formula, space group, case, functional, remark, result
MgHgZnTe₃, Cm, "substitutional bismuth on the mercury site (BiHg), 1 out of 6", GGA-PBEsol, -, substitution energy 1.44 eV
Sc₂Ni₂BiSb, R3m, "neutral antimony-on-scandium antisite defect (SbSc) (10-fold site), vs. pure elements, 24 atoms/cell", GGA-PBEsol, -, formation energy 2.99 eV
NaLiB₁₂C₂, Pm, -, r²SCAN, -, volume 7.7 Å³ per atom
HfTa₃C₂As₂, P3m1, "(112̄0) slab, thickness t = 8.3 Å", r²SCAN, -, density of states within about 0.2 eV of the Fermi level 0.432 states/eV per atom
BaGaSnH, P3m1, "(11-20) surface, 4.5 Å film", HISS+SOC, -, ionization potential 3.97 eV
CaPtAl₂, R3m, "substitutional sodium on the calcium site (NaCa), 1 out of 8", vdW-DF-cx, doubtful, density of states within about 0.4 eV of the Fermi level 0.395 states/eV per atom
Ta₃Si, I4̄, "(110) slab, thickness t = 14.4 Å", GGA-PBEsol, -, work function 3.93 eV
CaYPTe, R3m, -, HSE, -, elastic constant C44 44.13 GPa; Poisson's ratio (Hill average) 0.221; longitudinal speed of sound in a polycrystal 5.066 km/s; transverse speed of sound in a polycrystal 3.031 km/s; elastic Debye temperature 331.9 K
Ba₂MgAs₂, Cmc2₁, -, SCAN+rVV10, -, mean electron effective mass 0.43 electron masses
Ga2Al2P3Sb, Amm2, "neutral P vacancy (site 2 of 2), 32-atom cell", GGA-PBEsol, doubtful, net spin moment of the cell 0.176 μB; largest spin moment on one atom 0.018 μB
BiInSb₂Te₆, Pm, "2D sheet, 1 ML", LDA, doubtful, ionization potential 5.07 eV
Ta₃TiVC₅, I4mm, -, r2SCAN+SOC, doubtful: it includes the strain energy of another functional's geometry, formation energy -0.78 eV per atom